We ran HSE06 on r²SCAN geometries on a Zn atom (bonded to 4 O; 2.44 Å from the defect) at interstitial H (charge -1; as a hydroxyl; nearest metals Zn at 2.4 Å, In at 2.5 Å, Zn at 2.5 Å, Zn at 2.9 Å and Ga at 3.1 Å) in InGaZnO₄ (amorphous, low density, 4.75 g/cm³) (remark: such values missed their lab check; a learned potential made the glass; metals trap two of the electrons, and in HSE06 such forms are almost never as stable as charge +1; the sign means little, as η is near 1) and found that its ⁶⁷Zn NQCC (C_Q) is -12.4 MHz.
We ran transition-state theory on rev-vdW-DF2//r²SCAN+rVV10 on the reaction OH* + EtOH → OEt* + H2O (EtOH = ethanol) on a-SiO₂ with a surface OH coverage of 4.1 per nm² (1.45 nm² cell, gas at 10 Pa) (remark: this method missed its lab check on sticking probabilities; a higher saddle may lie on the way; one patch of a glass that a learned potential made; the saddle covers only part of the step; the slab has a lower form) and found that its log₁₀ of the net reaction rate per surface site (s⁻¹) at 150 °C, side reactions ignored is -4.6, its log₁₀ of the net reaction rate per surface site (s⁻¹) at 250 °C, side reactions ignored is -3.9, its log₁₀ of the net reaction rate per surface site (s⁻¹) at 350 °C, side reactions ignored is -3.5 and its log₁₀ of the net reaction rate per surface site (s⁻¹) at 450 °C, side reactions ignored is -3.1.